When Ca on Hf's site next to Ti on Hf's site in monoclinic HfO2 (P21/c) (charge -1, spin 1/2, about C1 symmetry, nucleus: Hf with 7 O at 2.02 to 2.28 Å, 2.15 Å from the atom with the most spin) is calculated with HSE (remark: this charge is never the stable one), the atomic spin population (Voronoi partitioning) is -0.002 electrons and the atomic d spin population ρd (PAW sphere) is -0.002 electrons.

We ran r2SCAN on HSE06 geometries on substitutional magnesium on the silicon site paired with substitutional titanium on the silicon site (MgSi–TiSi) in 4H-silicon carbide (4H polytype, charge 0, spin 1, on the quasi-cubic site of Si and the quasi-cubic site of Si, about C1 symmetry, nucleus: Si with 4 C at 1.85 to 1.88 Å, 1.85 Å from the atom with the most spin) (remark: the ground state is unsure) and found that its atomic spin population (Voronoi partitioning) is -0.001 electrons.

We ran HSE on substitutional arsenic paired with substitutional selenium (AsSi–SeSi) in diamond cubic silicon (charge 0, spin 1/2, about C3v symmetry, nucleus: Si with 4 Si at 2.36 Å, 3.68 Å from the atom with the most spin, mean of 6 alike) (remark: probably depends on the cell's size) and found that its atomic spin population (Voronoi partitioning) is 0.013 electrons, its l = 0 projected spin population in the atom's PAW sphere is 0.002 electrons, its integrated p spin density inside the atomic PAW sphere is 0.001 electrons and its atomic d spin population ρd (PAW sphere) is 0.001 electrons.